Computed values

Crystal & Symmetry & Functional & Remark & Formation energy [eV/atom] & experiment \\
\hline
Mo$_2$Re$_2$S$_3$Te$_5$ & Pm, No. 6 & r²SCAN+D3(BJ) & - & -0.36 & - \\
WSnS$_2$Se$_2$ & P$\bar{6}$m2, No. 187 & PBE+D3(BJ) & - & -0.35 & - \\
Al$_4$PtCo$_2$ & Cm, No. 8 & DFT-r2SCAN & - & -0.54 & - \\
WTaN$_2$ & P4/mmm, No. 123 & optB88-vdW & - & -0.46 & - \\
Si$_2$CO$_6$ & C222, No. 21 & DFT-PBE & - & -1.99 & - \\
Sn$_2$CGe & Cm, No. 8 & DFT-PBE & doubtful: it includes the strain energy of another functional's geometry & 0.60 & - \\
MnGa$_2$GeTe$_5$ & P3m1, No. 156 & DFT (LDA) & doubtful: it includes the strain energy of another functional's geometry & -0.08 & - \\
ErGdSn & P63/mmc & PBE+U & - & -0.57 & - \\
Ta$_3$SbSe$_{10}$ & P4mm, No. 99 & DFT-PBEsol & - & -0.06 & - \\
BiRuFe2O6 & R3 & DFT-r2SCAN & doubtful: it includes the strain energy of another functional's geometry & -1.29 & - \\
NaSnFBr2 & P4/mmm & DFT-PBE & - & -1.44 & - \\
Zr2SnMoSe8 & P2/m & DFT-PBEsol & doubtful: it includes the strain energy of another functional's geometry & -0.80 & - \\
In$_2$NP & P3m1, No. 156 & SevenNet-0 (machine-learned potential) & - & 0.11 & - \\
B2 AuZn & Pm-3m & DFT-r2SCAN & - & -0.22 & formation enthalpy = -46.1 kJ/mol (298 K) \\
Ni$_2$TeO & P4/mmm, No. 123 & DFT-r2SCAN & not the ground state; doubtful: it includes the strain energy of another functional's geometry & 0.14 & - \\
Zn$_4$MgO$_5$ & Imm2, No. 44 & DFT-PBEsol & - & -1.73 & - \\